Task: estimate the rev-vdW-DF2 result for solid Cu2(C7H12N3)2 (C7H12N3 has SMILES C1CN=C2[N-]CCCN2C1) (crystalline molecular solid, P21/c symmetry, primitive-cell Z = 2).
Answer: average Cu-N bond distance 1.862 Å, mean bridged Cu-Cu distance 2.444 Å, minimum intermolecular H–H distance 2.16 Å, min. intermol. C-H dist. 2.76 Å, min. intermol. N-H dist. 2.84 Å and min. intermol. Cu-C dist. 3.54 Å